Computed values

* SrAt3 (P21/m, no. 11): r2SCAN+rVV10 E_exf per unit area 15.3 meV/Å², per-atom exfoliation energy 60 meV per atom, monolayer density of states at the Fermi level 0.11 per eV per atom, monolayer WF 5.12 eV, layer height h from lowest to highest nucleus 7.67 angstrom
* FeAl6 (Cmcm, no. 63), neutral aluminum vacancy, site 8f at 0 0.35 0.1, Al-rich: r²SCAN E_form 0.4 eV